Simulation summary

* NiAg₃ [Pm3̄m]: GGA-PBEsol (remark: doubtful) D(E) averaged from about 0.2 eV below to about 0.2 eV above EF 0.565 states/eV per atom
* CoPdGe [P4/nmm]: r2SCAN meta-GGA D(E) averaged from about 0.2 eV below to about 0.2 eV above EF 0.593 states/eV per atom, spin polarization near EF -78.62 %, largest local magnetic moment (spin contribution) 1.046 μB
* NaSb [P4/mmm]: GGA-PBEsol D(E) averaged from about 0.2 eV below to about 0.2 eV above EF 0.303 states/eV per atom, Fermi-surface average of vF 11.76 10⁵ m/s
* ordered Si₀.₅Ge₀.₅ [P6₃/mmc]: DFT-LDA D(E) averaged from about 0.2 eV below to about 0.2 eV above EF 0.365 states/eV per atom, Fermi-surface average of vF 11.20 10⁵ m/s, G_VRH 31.85 GPa, isotropic Young's modulus in the Voigt–Reuss–Hill (VRH) scheme 84.88 GPa
* ordered ZnS₀.₅Se₀.₅ [R3̄m]: SCAN D(E) averaged from about 0.2 eV below to about 0.2 eV above EF 0.143 states/eV per atom
* AgCuPdSn [F-43m]: LDA (VWN) D(E) averaged from about 0.2 eV below to about 0.2 eV above EF 0.325 states/eV per atom, Fermi-surface average of vF 10.20 10⁵ m/s
* HfFeCoNi [Pmm2]: WC D(E) averaged from about 0.2 eV below to about 0.2 eV above EF 0.936 states/eV per atom, Fermi-surface average of vF 2.264 10⁵ m/s, spin polarization near EF -65.32 %, largest local magnetic moment (spin contribution) 2.530 μB
* AgCuAl [I4mm]: GGA-PBEsol D(E) averaged from about 0.2 eV below to about 0.2 eV above EF 0.223 states/eV per atom, Fermi-surface average of vF 11.05 10⁵ m/s
* hcp La [P6₃/mmc]: GGA-PBE (remark: doubtful) D(E) averaged from about 0.2 eV below to about 0.2 eV above EF 1.938 states/eV per atom, Fermi-surface average of vF 2.897 10⁵ m/s
* CoCu [Cmmm], at 10 GPa: r2SCAN meta-GGA D(E) averaged from about 0.2 eV below to about 0.2 eV above EF 0.667 states/eV per atom, Fermi-surface average of vF 4.352 10⁵ m/s, spin polarization near EF -59.34 %, largest local magnetic moment (spin contribution) 1.809 μB
* Re2VS4Se2, sheet: GGA-PBE D(E) averaged from about 0.2 eV below to about 0.2 eV above EF 0.391 states/eV per atom
* Ti₂HfMoSi₄ [Pmm2]: r2SCAN+rVV10 D(E) averaged from about 0.2 eV below to about 0.2 eV above EF 0.565 states/eV per atom
* AlSb [Fm3̄m], constrained to the InSb lattice: DFT-LDA D(E) averaged from about 0.2 eV below to about 0.2 eV above EF 0.681 states/eV per atom, Fermi-surface average of vF 8.317 10⁵ m/s
* Fe₆PtNi [P4/mmm]: optB88-vdW D(E) averaged from about 0.2 eV below to about 0.2 eV above EF 0.972 states/eV per atom, spin polarization near EF -60.26 %, largest local magnetic moment (spin contribution) 2.654 μB
* VNbSe4 [P-6m2]: DFT-LDA D(E) averaged from about 0.2 eV below to about 0.2 eV above EF 0.783 states/eV per atom, spin polarization near EF -12.44 %, largest local magnetic moment (spin contribution) 0.621 μB
* 1T-TiTe₂ [P3̄m1], under uniaxial strain of +2.4% in the [11̄00] direction: PBE+SOC D(E) averaged from about 0.2 eV below to about 0.2 eV above EF 0.496 states/eV per atom, Fermi-surface average of vF 4.106 10⁵ m/s
* HgGaSSe, atomically thin sheet, under an in-plane biaxial strain of +1%: GGA-PBE D(E) averaged from about 0.2 eV below to about 0.2 eV above EF 0.428 states/eV per atom, strain energy Es 1.181 meV per atom, avg. in-plane σ2D (tension > 0) 0.773 N/m
* MoReS₄ [Cm]: GGA-PBE D(E) averaged from about 0.2 eV below to about 0.2 eV above EF 0.440 states/eV per atom
* Tl3Mg [P63/mmc], -3% uniaxial strain along [11-20]: GGA-PBE (remark: doubtful) D(E) averaged from about 0.2 eV below to about 0.2 eV above EF 0.501 states/eV per atom
* FeAg₃ [Pm3̄m], constrained to the AlAg₃ lattice: GGA-PBE D(E) averaged from about 0.2 eV below to about 0.2 eV above EF 1.440 states/eV per atom, Fermi-surface average of vF 2.366 10⁵ m/s, spin polarization near EF -76.51 %, largest local magnetic moment (spin contribution) 3.028 μB
* ZnSe2 [P63/mmc]: DFT-LDA (remark: doubtful) D(E) averaged from about 0.2 eV below to about 0.2 eV above EF 0.641 states/eV per atom
* Mg₄In₂SbAs [P4/mmm]: LAK (remark: doubtful) D(E) averaged from about 0.2 eV below to about 0.2 eV above EF 0.395 states/eV per atom
* SnMoS4 [P2/m]: vdW-DF D(E) averaged from about 0.2 eV below to about 0.2 eV above EF 0.366 states/eV per atom
* HfTi2CN2 [P3m1]: r2SCAN meta-GGA D(E) averaged from about 0.2 eV below to about 0.2 eV above EF 0.354 states/eV per atom
* TiGe [P63/mmc]: PBE+SOC D(E) averaged from about 0.2 eV below to about 0.2 eV above EF 0.459 states/eV per atom, Fermi-surface average of vF 3.321 10⁵ m/s
* AlBP₂ [P3̄m1]: r2SCAN+rVV10 D(E) averaged from about 0.2 eV below to about 0.2 eV above EF 0.270 states/eV per atom
* IrCoNi₂Si₄ [Pm]: GGA-PBEsol D(E) averaged from about 0.2 eV below to about 0.2 eV above EF 0.350 states/eV per atom
* LaZn₂ [P6/mmm], pressure: 3 GPa: RPBE D(E) averaged from about 0.2 eV below to about 0.2 eV above EF 0.862 states/eV per atom, Fermi-surface average of vF 3.953 10⁵ m/s
* Mn₂PdPtNi₄ [Pmm2]: GGA-PBEsol D(E) averaged from about 0.2 eV below to about 0.2 eV above EF 1.032 states/eV per atom, spin polarization near EF 10.69 %, largest local magnetic moment (spin contribution) 3.439 μB
* La2PtTiS6 [Fm-3m], on the lattice of La2NiTiS6: r2SCAN meta-GGA D(E) averaged from about 0.2 eV below to about 0.2 eV above EF 0.289 states/eV per atom
* ordered Ta₀.₅Nb₀.₅Ru [I4/mmm]: LAK D(E) averaged from about 0.2 eV below to about 0.2 eV above EF 1.012 states/eV per atom, Fermi-surface average of vF 4.200 10⁵ m/s
* Au₂As₂S₃TeSe₂ [Cm], constrained to the Ag₂As₂S₃TeSe₂ lattice: PBE+rVV10L D(E) averaged from about 0.2 eV below to about 0.2 eV above EF 0.327 states/eV per atom